At the r2SCAN level, Rb3ScTa2O8 (space group P-3m1) shows an energy above hull of 48 meV/atom, a cohesive energy of 6.08 eV/atom, a density of 5.30 g/cm³ and a formation energy with spin-orbit coupling of -2.867 eV/atom. According to r2SCAN, PtSi64 (space group P-43m) has an energy above hull of 43 meV/atom, a cohesive energy of 4.66 eV/atom, a density of 2.55 g/cm³, a formation energy with spin-orbit coupling of 0.023 eV/atom and a cohesive energy with spin-orbit coupling of 4.63 eV/atom.